Simulation summary

formula & system & method & remark & ΔG$_{ads}$ (harmonic approximation, 200 °C, 10 Pa) [eV] & ΔG$_{ads}$ (harmonic approximation, 300 °C, 10 Pa) [eV] \\
\hline
Al(Me-amd)(C2H5)2 adsorbed on Al-terminated RuAl(100) & Me-amd: N,N'-dimethylacetamidinate & rev-vdW-DF2 & this method missed its lab check on binding energies & -0.17 & 0.19 \\